ωB97M-V//ωB97X-D3(BJ) gives gaseous SiMe2(NHSiMe3) (name: dimethyl(trimethylsilylamido)silicon) a Si 3p character of the orbital vacated on vertical ionization of 51 %, a N 2p character of the orbital vacated on vertical ionization of 14 %, a Si 3s character of the orbital vacated on vertical ionization of 14 %, a C 2p character of the orbital vacated on vertical ionization of 7 %, a H 1s character of the orbital vacated on vertical ionization of 6 % and a weight of the vertical-ionisation hole orbital outside the span of the occupied free-atom shells of 5 %.
ωB97M-V//ωB97X-D3(BJ) predicts that gaseous SiMeCl (name: chloro(methyl)silicon) has a Si 3p character of the orbital vacated on vertical ionization of 36 %, a Si 3s character of the orbital vacated on vertical ionization of 26 %, a C 2p character of the orbital vacated on vertical ionization of 15 %, a Cl 3p character of the orbital vacated on vertical ionization of 14 % and an rms radius of the orbital vacated by ionization without geometry relaxation of 1.8 angstrom.
ωB97M-V//ωB97X-D3(BJ) predicts that gaseous SiMe2(NEtMe) (name: (ethylmethylamido)dimethylsilicon) has a Si 3p character of the orbital vacated on vertical ionization of 47 %, a N 2p character of the orbital vacated on vertical ionization of 17 %, a Si 3s character of the orbital vacated on vertical ionization of 13 %, a H 1s character of the orbital vacated on vertical ionization of 9 %, a C 2p character of the orbital vacated on vertical ionization of 7 % and a weight of the vertical-ionisation hole orbital outside the span of the occupied free-atom shells of 5 %.
ωB97M-V//ωB97X-D3(BJ) gives gaseous Si(SiH3)2 (name: bis(silyl)silicon) a Si 3p character of the orbital vacated on vertical ionization of 67 %, a Si 3s character of the orbital vacated on vertical ionization of 17 %, a H 1s character of the orbital vacated on vertical ionization of 11 %, a weight of the vertical-ionisation hole orbital outside the span of the occupied free-atom shells of 4 % and an rms radius of the orbital vacated by ionization without geometry relaxation of 1.9 angstrom.
ωB97M-V//ωB97X-D3(BJ) gives gaseous Si(NCO) (name: (isocyanato)silicon) a Si 3p character of the orbital vacated on vertical ionization of 85 %, a C 2p character of the orbital vacated on vertical ionization of 6 %, an O 2p character of the orbital vacated on vertical ionization of 5 % and an rms radius of the orbital vacated by ionization without geometry relaxation of 1.9 angstrom.
ωB97M-V//ωB97X-D3(BJ) predicts that gaseous Si(NSi2H6) (name: (disilylamido)silicon) has a Si 3p character of the orbital vacated on vertical ionization of 92 % and an rms radius of the orbital vacated by ionization without geometry relaxation of 1.8 angstrom.
ωB97M-V//ωB97X-D3(BJ) gives gaseous In(SiH3) (name: (silyl)indium) a Si 3p character of the orbital vacated on vertical ionization of 32 %, an In 5p character of the orbital vacated on vertical ionization of 30 %, an In 5s character of the orbital vacated on vertical ionization of 20 %, a H 1s character of the orbital vacated on vertical ionization of 7 %, a Si 3s character of the orbital vacated on vertical ionization of 4 % and a weight of the vertical-ionisation hole orbital outside the span of the occupied free-atom shells of 6 %.
ωB97M-V//ωB97X-D3(BJ) predicts that gaseous SiMe2(vinyl) (name: dimethyl(vinyl)silicon) has a Si 3p character of the orbital vacated on vertical ionization of 61 %, a C 2p character of the orbital vacated on vertical ionization of 18 %, a Si 3s character of the orbital vacated on vertical ionization of 10 %, a H 1s character of the orbital vacated on vertical ionization of 7 % and an rms radius of the orbital vacated by ionization without geometry relaxation of 1.9 angstrom.
ωB97M-V//ωB97X-D3(BJ) gives gaseous SiH2(SH) (name: dihydrido(sulfanyl)silicon) a Si 3p character of the orbital vacated on vertical ionization of 56 %, a S 3p character of the orbital vacated on vertical ionization of 22 %, a Si 3s character of the orbital vacated on vertical ionization of 12 %, a H 1s character of the orbital vacated on vertical ionization of 7 % and an rms radius of the orbital vacated by ionization without geometry relaxation of 1.8 angstrom.
ωB97M-V//ωB97X-D3(BJ) predicts that gaseous SiEt3 (name: triethylsilicon) has a Si 3p character of the orbital vacated on vertical ionization of 68 %, a C 2p character of the orbital vacated on vertical ionization of 10 %, a Si 3s character of the orbital vacated on vertical ionization of 10 %, a H 1s character of the orbital vacated on vertical ionization of 8 % and an rms radius of the orbital vacated by ionization without geometry relaxation of 1.8 angstrom.
ωB97M-V//ωB97X-D3(BJ) predicts that gaseous SiHFI (name: fluoroiodosilyl radical) has a Si 3p character of the orbital vacated on vertical ionization of 43 %, an I 5p character of the orbital vacated on vertical ionization of 23 %, a Si 3s character of the orbital vacated on vertical ionization of 18 %, a H 1s character of the orbital vacated on vertical ionization of 6 %, a F 2p character of the orbital vacated on vertical ionization of 6 % and a weight of the vertical-ionisation hole orbital outside the span of the occupied free-atom shells of 4 %.
ωB97M-V//ωB97X-D3(BJ) gives gaseous Al(SiH3)Cl2 (name: dichloro(silyl)aluminium) a Si 3p character of the orbital vacated on vertical ionization of 40 %, a Cl 3p character of the orbital vacated on vertical ionization of 32 %, a H 1s character of the orbital vacated on vertical ionization of 9 %, an Al 3s character of the orbital vacated on vertical ionization of 7 %, an Al 3p character of the orbital vacated on vertical ionization of 5 % and a weight of the vertical-ionisation hole orbital outside the span of the occupied free-atom shells of 5 %.